DFT results

When Lu3Te2SeH3 (space group R32, rhombohedral) is calculated with PBEsol+D3(BJ), the ΔH_f is -1.26 eV per atom.
When Pd8Ag (space group I4/mmm, tetragonal) is calculated with PBEsol+DMFT, the computed band gap E_g is 0.00 eV.
We ran DFT (PBEsol) on Ce2SO3 (space group Pn-3m, cubic) (remark: doubtful: the cell and its end members may not have kept one structure) and found that its ΔE_mix vs. Fm-3m CeO2 and Fm-3m CeS2 is 418.7 meV/atom.
When a neutral molybdenum antisite on the selenium site (MoSe) (site 4 of 6) in NbMo3Se6Te2 (space group P3m1, trigonal) (36-atom cell, chemical potentials of the pure elements) is calculated with hybrid DFT (HSE06) (remark: doubtful: it includes the strain energy of another functional's geometry), the E_f is 3.62 eV.
We ran HISS on a two-dimensional structure of rhodium bromide (space group C2/m, monoclinic) (layer count 4) and found that its electron affinity is 4.29 eV.
When the (10-10) surface of Ba2CuZn (space group P63/mmc) (11.5 Å film) is calculated with hybrid DFT (HSE06), the work function Φ is 2.54 eV.
We ran rMS-RPBEl on Hf2NbCN2(1 1 0) surface (space group I4mm, tetragonal) (9.0 Å thick) and found that its density of electronic states g(E) within roughly 0.2 eV on either side of the Fermi level is 0.318 states/eV per atom.
When La4AgAl(1 1 0) surface (space group P4/mmm, tetragonal) (5.4 Å thick) is calculated with hybrid DFT (HSE06), the density of electronic states g(E) within roughly 0.2 eV on either side of the Fermi level is 0.791 states/eV per atom.
When a neutral gallium self-interstitial (Ga(i)) in Ti3GaC (space group Pm-3m, cubic) (40-atom cell, chemical potentials of the pure elements) is calculated with vdW-DF3-opt2 (remark: doubtful: it includes the strain energy of another functional's geometry), the E_f is 3.55 eV.
We ran DFT (r2SCAN) on Nb5Ru3 (space group P4/mmm, tetragonal) and found that its volume is 16.4 Å³/atom.
We ran r2SCAN+D3(BJ) on arsenic incorporated on the selenium sublattice (AsSe) (site 4 of 7) in Hf2Zr3Se7Te3 (space group P1, triclinic) (substituted fraction x = 1/14) and found that its density of electronic states g(E) within roughly 0.4 eV on either side of the Fermi level is 0.155 states/eV per atom.
When Nb2TiVO8(0 1 0) surface (space group Cmmm, orthorhombic) (10.0 Å thick) is calculated with CHGNet 0.3.0 (machine-learned potential), the surface formation energy is 0.35 J/m^2.